Computed values

We ran r²SCAN+rVV10 on the reaction Ru(tmm)(CO)3 → Ru(tmm)(CO)2* + CO* (Ru(tmm)(CO)3 = tricarbonyl(trimethylenemethane)ruthenium) on bare NiAl(110) slab (0.92 nm² cell) (remark: this method missed its lab check on barriers; a higher saddle may lie on the way; a lower path may exist) and found that its transition-state energy relative to the separated reactants is -0.85 eV.
When the reaction CoCp(CO)2 → Co(C5H5)(CO)* + CO* (CoCp(CO)2 = dicarbonyl(cyclopentadienyl)cobalt) at a full inhibitor layer of acetic acid (bound by AcOH → C2H3O2* + ½ H2; 7.6 per nm²) on clean (0001) surface of ruthenium (1.57 nm² cell) is calculated with r²SCAN+rVV10 (remark: not checked against measurements; from a constrained structure, not a true saddle; its electronic state is in doubt; the inhibitors move aside, over an unknown barrier), the transition-state energy relative to the separated reactants is 5.91 eV and the activation barrier from the adsorbed state is 6.39 eV.